Task: estimate the r2SCAN result for the (010) surface of TaTeI3 (C2/c).
Answer: surface energy 0.02 J/m2

Q: What does r2SCAN give for Fe14CoAl (Cmmm)?
A: The density is 7.65 g/cm³, the energy above competing phases is 11 meV/atom, the cohesive energy is 4.68 eV/atom and the states at Fermi level is 0.48 per eV per atom.